With SevenNet-0 (machine-learned potential), we obtain for HfSbTe (Immm) (remark: doubtful: it relaxed to a cell whose proportions differ from the given one's by over 8%) a G_H of 21.82 GPa, a Young's modulus (Voigt–Reuss–Hill average) of 59.21 GPa, a Poisson's ratio from the Hill-averaged bulk and shear moduli of 0.357, a longitudinal sound velocity v_l (polycrystalline) of 3.267 km/s, a polycrystalline transverse sound velocity of 1.542 km/s and a Debye temperature Θ_D from the average sound velocity of 174.8 K.
With EAM (force field), we obtain for CoFe₃Ni (P4mm) a G_H of 42.15 GPa, a Young's modulus (Voigt–Reuss–Hill average) of 114.4 GPa, a C11 of 239.3 GPa, a C12 of 36.84 GPa, a C13 of 124.2 GPa and a C33 of 152.5 GPa.
Calculations on Hg₂MgSSe₂ (P1) with PET-MAD-S 1.6 (machine-learned potential) yield a G_H of 14.73 GPa, a Young's modulus (Voigt–Reuss–Hill average) of 40.18 GPa, an ω_max(Γ) of the simulation cell of 331.6 cm⁻¹, an enthalpy of mixing ΔH_mix from the Cm end members MgHg₂S₃ and MgHg₂Se₃ of 0.380 meV per atom, a Poisson's ratio from the Hill-averaged bulk and shear moduli of 0.363 and a longitudinal sound velocity v_l (polycrystalline) of 3.320 km/s.
Calculations on RuTaV₂ (F-43m) with PET-OMat-S (machine-learned potential) yield a G_H of 77.79 GPa, a Young's modulus (Voigt–Reuss–Hill average) of 208.3 GPa, a C11 of 371.9 GPa, a C12 of 137.4 GPa, a C44 of 58.79 GPa and a Poisson's ratio from the Hill-averaged bulk and shear moduli of 0.339.
Calculations on PdPS (P213) with PET-OMat-S (machine-learned potential) yield a G_H of 38.90 GPa, a Young's modulus (Voigt–Reuss–Hill average) of 103.5 GPa, a C11 of 154.8 GPa, a C12 of 75.29 GPa, a C44 of 38.33 GPa and a Poisson's ratio from the Hill-averaged bulk and shear moduli of 0.331.
Calculations on Co₅MnNi₄ (Pmmm) with SevenNet-0 (machine-learned potential) yield a G_H of 56.86 GPa, a Young's modulus (Voigt–Reuss–Hill average) of 147.6 GPa, an ω_max(Γ) of the simulation cell of 272.5 cm⁻¹, a Poisson's ratio from the Hill-averaged bulk and shear moduli of 0.298, a longitudinal sound velocity v_l (polycrystalline) of 4.679 km/s and a polycrystalline transverse sound velocity of 2.509 km/s.
Calculations on Al₄CoRu₅TiW (Pmm2) with PET-OMat-S (machine-learned potential) yield a G_H of 105.1 GPa, a Young's modulus (Voigt–Reuss–Hill average) of 269.9 GPa, an ω_max(Γ) of the simulation cell of 374.8 cm⁻¹, an enthalpy of mixing ΔH_mix from the Pmmm end members TiWRu₆Al₄ and TiWCo₆Al₄ of -3.451 meV per atom, a Poisson's ratio from the Hill-averaged bulk and shear moduli of 0.284 and a longitudinal sound velocity v_l (polycrystalline) of 6.197 km/s.
With MACE-MPA-0 (machine-learned potential), we obtain for KRuPb2O6 (P21/c) (remark: doubtful) a G_H of 25.20 GPa, a Young's modulus (Voigt–Reuss–Hill average) of 65.00 GPa, a Poisson's ratio from the Hill-averaged bulk and shear moduli of 0.289, a longitudinal sound velocity v_l (polycrystalline) of 3.501 km/s, a polycrystalline transverse sound velocity of 1.906 km/s and a Debye temperature Θ_D from the average sound velocity of 253.5 K.
With PET-MAD-S 1.6 (machine-learned potential), we obtain for ordered Ba₄AgAs₀.₅P₀.₅ (C2/m) a G_H of 8.77 GPa, a Young's modulus (Voigt–Reuss–Hill average) of 22.20 GPa, an ω_max(Γ) of the simulation cell of 202.4 cm⁻¹, an enthalpy of mixing ΔH_mix from the P2/m end members Ba₄AgP and Ba₄AgAs of -0.258 meV per atom, a Poisson's ratio from the Hill-averaged bulk and shear moduli of 0.265 and a longitudinal sound velocity v_l (polycrystalline) of 2.655 km/s.
Calculations on HfN₄U₃ (Pm-3m) with MACE-MPA-0 (machine-learned potential) yield a G_H of 87.96 GPa, a Young's modulus (Voigt–Reuss–Hill average) of 234.3 GPa, an ω_max(Γ) of the simulation cell of 420.4 cm⁻¹, an enthalpy of mixing ΔH_mix from the Fm-3m end members UN and HfN of 8.972 meV per atom, a Poisson's ratio from the Hill-averaged bulk and shear moduli of 0.332 and a longitudinal sound velocity v_l (polycrystalline) of 4.944 km/s.
With PBEsol, we obtain for Al₂CoNi₂ (I4/mmm) a G_H of 94.65 GPa, a Young's modulus (Voigt–Reuss–Hill average) of 243.6 GPa, a C11 of 265.3 GPa, a C12 of 147.2 GPa, a C13 of 159.6 GPa and a C33 of 253.3 GPa.
Calculations on Ag₂CdO₄ (I4₁/a) with MACE-MPA-0 (machine-learned potential) yield a G_H of 35.29 GPa, a Young's modulus (Voigt–Reuss–Hill average) of 94.03 GPa, a C11 of 151.1 GPa, a C12 of 68.75 GPa, a C13 of 62.22 GPa and a C33 of 152.1 GPa.
Calculations on RaCd2P2 (I4/mmm) with PBEsol yield a G_H of 25.64 GPa, a Young's modulus (Voigt–Reuss–Hill average) of 66.08 GPa, a C11 of 116.9 GPa, a C12 of 22.32 GPa, a C13 of 28.25 GPa and a C33 of 82.13 GPa.
Calculations on YNbO₄ (yttrium orthoniobate) (I4₁/amd) with SevenNet-0 (machine-learned potential) yield a G_H of 22.17 GPa, a Young's modulus (Voigt–Reuss–Hill average) of 62.70 GPa, a C11 of 202.3 GPa, a C12 of 80.79 GPa, a C13 of 75.83 GPa and a C33 of 220.5 GPa.
Calculations on Ga₂NbV₂ (C2/m) with PET-OMat-S (machine-learned potential) yield a G_H of 61.63 GPa, a Young's modulus (Voigt–Reuss–Hill average) of 162.1 GPa, a Poisson's ratio from the Hill-averaged bulk and shear moduli of 0.315, a longitudinal sound velocity v_l (polycrystalline) of 5.589 km/s, a polycrystalline transverse sound velocity of 2.905 km/s and a Debye temperature Θ_D from the average sound velocity of 390.8 K.
With PET-OMat-S (machine-learned potential), we obtain for CoGaZr₂ (P2₁/m) (remark: doubtful: it relaxed to a cell whose proportions differ from the given one's by over 8%) a G_H of 40.07 GPa, a Young's modulus (Voigt–Reuss–Hill average) of 108.0 GPa, a Poisson's ratio from the Hill-averaged bulk and shear moduli of 0.348, a longitudinal sound velocity v_l (polycrystalline) of 4.898 km/s, a polycrystalline transverse sound velocity of 2.364 km/s and a Debye temperature Θ_D from the average sound velocity of 301.8 K.